{"formula": "YPdTlO4", "sg": "I4mm", "xc": "r2SCAN meta-GGA", "remark": "doubtful: it includes the strain energy of another functional's geometry", "enthalpy of formation [eV/atom]": -1.68}
{"formula": "AuSbPI", "sg": "Pmc2_1, #26", "xc": "PBE+D3(BJ)", "enthalpy of formation [eV/atom]": 0.06}
{"formula": "NaScNb2O6", "sg": "P4/mmm, #123", "xc": "DFT (PBEsol)", "remark": "doubtful: it includes the strain energy of another functional's geometry", "enthalpy of formation [eV/atom]": -2.51}
{"formula": "α-lead tin tetrafluoride", "xc": "r2SCAN+rVV10", "enthalpy of formation [eV/atom]": -2.53}
{"formula": "NiCu8Sb3", "sg": "I-4m2, #119", "xc": "r2SCAN meta-GGA", "remark": "doubtful: it includes the strain energy of another functional's geometry", "enthalpy of formation [eV/atom]": 0.10}
{"formula": "In5C3N", "sg": "P6_3mc, #186", "xc": "PET-OMat-S (machine-learned potential)", "enthalpy of formation [eV/atom]": 0.78}
{"formula": "RuCoPtNi", "sg": "Pmmm, #47", "xc": "rSCAN", "remark": "doubtful: it includes the strain energy of another functional's geometry", "enthalpy of formation [eV/atom]": 0.04}
{"formula": "In2GaAlP4", "sg": "Cm, #8", "xc": "DFT (PBE)", "enthalpy of formation [eV/atom]": -0.37}
{"formula": "Sc4AlN5", "sg": "C2/m, #12", "xc": "r2SCAN+rVV10", "enthalpy of formation [eV/atom]": -2.05}
{"formula": "HgZnSTe", "sg": "P3m1, #156", "xc": "MACE-MPA-0 (machine-learned potential)", "enthalpy of formation [eV/atom]": -0.30}
{"formula": "Ti3Ta2NbC6", "sg": "P3m1, #156", "xc": "DFT (PBEsol)", "enthalpy of formation [eV/atom]": -0.82}
{"formula": "Sn3Ge3Si2", "sg": "P3m1, #156", "xc": "DFT (PBEsol)", "enthalpy of formation [eV/atom]": 0.09}